hybrid DFT (HSE06) predicts that W_In in InGaZnO4 (space group #10) (Ga and Zn ordered in rows, charge +2, spin 1/2, on the In site with 6 O at a mean 2.19 Å, about Ci symmetry, nucleus: Zn with 4 O at 1.96 to 2.06 Å, 3.58 Å from the atom with the most spin, mean of 2 alike) (remark: sensitive to the k-mesh; the isotropic part lacks core polarization) has a principal component of A(⁶⁷Zn) with the smallest absolute value of 4.03 MHz, a middle ⁶⁷Zn A-tensor principal value (ordered by magnitude) of 4.07 MHz and a principal component of A(⁶⁷Zn) with the largest absolute value of 4.90 MHz.
hybrid DFT (HSE06) gives S on O's site next to a vacancy of O in wurtzite ZnO (space group P63mc) (charge +1, spin 1/2, about Cs symmetry, nucleus: Zn with 3 O at 1.93 to 1.94 Å, 3.07 Å from the atom with the most spin, mean of 2 alike) (remark: this charge is never the stable one; the isotropic part lacks core polarization) a principal component of A(⁶⁷Zn) with the smallest absolute value of 72.0 MHz, a middle ⁶⁷Zn A-tensor principal value (ordered by magnitude) of 72.5 MHz and a principal component of A(⁶⁷Zn) with the largest absolute value of 91.7 MHz.